[GW (G₀W₀@PBE)] Sc3AlN4 (space group P-43m), uniaxial strain ∥ [110]: +1.5%, transverse dimensions constant: computed lowest direct bandgap = 3.440 eV
[PET-OMat-S (machine-learned potential)] TiMoN2 (space group P-6), ε_[11-20] = -1%, uniaxial: volume per atom = 10.6 Å³/atom
[PBE] hexagonal tricobalt nitride: computed bandgap = 0.00 eV
[PBE] HgBe3S3Se (space group P3m1): lowest zone-centre optic mode frequency (negative when imaginary) = 22.67 1/cm
[PET-OMAD-S (machine-learned potential)] TaNb2P3 (space group P-3m1): volume per atom = 15.9 Å³/atom
[rigid-ion Morse (force field)] Ba2TiSnO6 (space group P4/mmm), +3% uniaxial strain along [001], other dimensions held: energy relative to the unstrained structure = 8.361 meV atom⁻¹, σ_uniaxial (tensile > 0) = 6.329 GPa
[PBE] V2CN (space group R-3m), at the lattice parameters of Ti2CN: density of electronic states g(E) within roughly 0.2 eV on either side of the Fermi level = 0.603 states/eV per atom, avg. Fermi velocity v_F = 3.327 10⁵ m/s
[PBEsol] NaAuBr2 (space group R-3m), at 2 GPa: volume per atom = 23.1 Å³/atom
[PBEsol] HfZr3O8 (space group Amm2), +5.4% shear deformation between [001] and [010]: energy relative to the unstrained structure = 3.214 meV atom⁻¹, shear stress τ = 1.624 GPa
[LDA] pyrite-type palladium diselenide: density of electronic states g(E) within roughly 0.4 eV on either side of the Fermi level = 0.553 states/eV per atom
[optB88-vdW] ZrMoSe3Te (space group P3m1), -2.4% equibiaxial strain in (0001), other strain components zero: density of electronic states g(E) within roughly 0.2 eV on either side of the Fermi level = 0.507 states/eV per atom, energy relative to the unstrained structure = 11.98 meV atom⁻¹, ⟨σ_∥⟩ (tension positive) = -3.101 GPa
[optB88-vdW] C15 ZrFe2 (space group Fd-3m), ε_[110] = -0.75%, uniaxial: density of electronic states g(E) within roughly 0.2 eV on either side of the Fermi level = 1.040 states/eV per atom, near-E_F spin polarization = -18.85 %, highest spin moment of any atom = 1.638 Bohr magnetons; vs observed: unstrained ZrFe2 (MgCu2 type, Fd-3m): ordered moment = 1.56 μB (for Fe)